DFT results

| compound | space group | case | method | result |
|---|---|---|---|---|
| Ru3Pt | P-6m2 | - | r²SCAN | bulk modulus B 315 GPa |
| ZnTiO<sub>3</sub> (zinc metatitanate) | Imma | - | PBE0 | net magnetic moment μ 0.00 Bohr magnetons per atom |
| BaYRu<sub>4</sub>As<sub>4</sub> | P4/mmm | - | r²SCAN | bulk modulus B 104 GPa |
| Gd<sub>3</sub>NiAlO<sub>7</sub> | P6<sub>3</sub> | - | r²SCAN | bulk modulus B 123 GPa |
| CaTi<sub>2</sub>Nb<sub>4</sub>N<sub>10</sub> | Cm | - | r²SCAN | volumetric mass density 5.19 g/cm³; signed distance to the hull of all other phases (positive above) 33 meV per atom; E<sub>coh</sub> 6.29 eV atom⁻¹ |
| ordered Ga<sub>0.5</sub>Al<sub>1.5</sub>O<sub>3</sub> | Pna2<sub>1</sub> | (010) surface | r²SCAN | specific surface energy 1.85 J/m2 |
| Ba<sub>2</sub>Sc<sub>8</sub>Pd<sub>6</sub>CuSb<sub>8</sub>S<sub>2</sub> | P-4m2 | - | r²SCAN | volumetric mass density 6.31 g/cm³; E<sub>coh</sub> 4.60 eV atom⁻¹; N(E<sub>F</sub>) 0.193 per eV per atom |
| CaZr<sub>2</sub>N<sub>3</sub> | P-3m1 | (01-13) surface | r²SCAN | E<sub>vac</sub> − E<sub>F</sub> 2.20 eV |
| Bi<sub>3</sub>SbTe<sub>6</sub> | P2<sub>1</sub>/m | - | r²SCAN+rVV10 | volumetric mass density 7.07 g/cm³; signed distance to the hull of all other phases (positive above) 43 meV per atom; E<sub>coh</sub> 2.74 eV atom⁻¹ |
| Ba<sub>2</sub>V<sub>2</sub>O<sub>7</sub> (barium pyrovanadate) | P-1 | - | r²SCAN | self-trapped electron level depth 1.86 eV; E<sub>ST</sub> (electron) 0.82 eV |
| Ca<sub>2</sub>Mg<sub>2</sub>Zn<sub>4</sub>As<sub>2</sub>Te<sub>3</sub>Se<sub>2</sub> | R3m | - | a fit to the RPA's screening (on r²SCAN's bands) | inverse screening length 1.21 Å⁻¹ |
| LiSbSeS | Pnma | - | r²SCAN+rVV10 | formation energy per atom -0.74 eV atom⁻¹ |
| PtGeSe | P2<sub>1</sub>3 | - | r²SCAN | calculated smallest direct band-gap energy E<sub>g</sub>,dir 1.29 eV |
| SrCaBe<sub>2</sub>O<sub>4</sub> | Pc | - | evGW0 | calculated band-gap energy 7.83 eV |
| MgAg<sub>7</sub>BeIn<sub>23</sub>As<sub>16</sub>Se<sub>16</sub> | P-42m | - | HSEsol | volumetric mass density 5.66 g/cm³; signed distance to the hull of all other phases (positive above) 18 meV per atom |
| Mn4FeCr7N12 | P4mm | neutral N vacancy, N-rich | r²SCAN | formation energy 0.64 eV |
| Sr<sub>2</sub>ScW<sub>2</sub>N<sub>6</sub> | I4/mmm | - | r²SCAN | V/N 13.6 Å³ per atom |
| Sc2NCl2 | R-3m | - | r²SCAN+rVV10 | signed distance to the hull of all other phases (positive above) 121 meV per atom; E<sub>coh</sub> 5.39 eV atom⁻¹; N(E<sub>F</sub>) 0.32 per eV per atom |
| Mo<sub>2</sub>Zn<sub>2</sub>C | P-3m1 | - | r²SCAN+rVV10 | bulk modulus B 157 GPa |
| Ni<sub>3</sub>CuAlSi<sub>3</sub> | R3 | - | r²SCAN | formation energy per atom -0.30 eV atom⁻¹ |
| CuAl<sub>2</sub>PN<sub>4</sub> | Pmn2<sub>1</sub> | (110) surface | r²SCAN | IP 4.71 eV |
| K<sub>2</sub>TiO<sub>2</sub>(O<sub>2</sub>) | C2/c | (201) surface | r²SCAN | IP 4.61 eV |
| Hf<sub>2</sub>TiSi<sub>2</sub> | P4/mbm | (110) surface | r²SCAN | specific surface energy 2.45 J/m2 |
| Pd<sub>2</sub>Ag<sub>5</sub>Au<sub>5</sub> | C2/m | - | r²SCAN | V/N 16.9 Å³ per atom |
| Ba<sub>2</sub>SrCaCl<sub>8</sub> | I4/mmm | - | r²SCAN | formation energy per atom -2.83 eV atom⁻¹ |
| Ba2GaNbO6 | Fm-3m | (211) surface | r²SCAN | specific surface energy 1.17 J/m2 |
| Li<sub>3</sub>Ga<sub>7</sub>N<sub>8</sub> | Pmc2<sub>1</sub> | - | the study of doping limits (r²SCAN, against HSE06's band edges) | p-type doping limit relative to the valence band maximum 1.05 eV; n-type Fermi-level pinning position below the conduction band edge 0.15 eV; min(n-type doping limit below CBM, p-type doping limit above VBM) 0.15 eV |
| BSe (boron monoselenide) | P-62c | - | r²SCAN+rVV10 | calculated band-gap energy 2.38 eV |
| Tl<sub>2</sub>Sn<sub>2</sub>O<sub>7</sub> | Fd-3m | - | HSEsol | calculated smallest direct band-gap energy E<sub>g</sub>,dir 0.75 eV; volumetric mass density 9.25 g/cm³; signed distance to the hull of all other phases (positive above) 57 meV per atom |
| cation-ordered orthorhombic zinc titanium nitride | - | - | r²SCAN+rVV10 | formation energy per atom -1.11 eV atom⁻¹ |
| Ga<sub>2</sub>Al<sub>8</sub>As<sub>5</sub>P<sub>5</sub> | P1 | - | HSE06 | calculated band-gap energy 2.37 eV |
| Li2LaAlO4 | P3121 | - | HSE06 | calculated band-gap energy 5.45 eV |